Computed values

An O atom (bonded to 2 Ga and 1 Zn; 2.85 Å from the defect) at an O vacancy holding two H (charge 0; as two H on metals; the missing O was bonded to 1 Ga and 2 Zn; nearest metals Zn at 1.5 Å, Zn at 2.7 Å, Zn at 2.8 Å, Zn at 3.5 Å and Ga at 3.5 Å) in amorphous form of InGaZnO4 was studied in r²SCAN (remark: such values missed their lab check; a learned potential made the glass; the structure isn't a minimum in HSE06; includes a lasting rearrangement of the glass), where its quadrupole coupling C_Q of ¹⁷O equals 5.27 MHz and its field-gradient asymmetry η equals 0.79.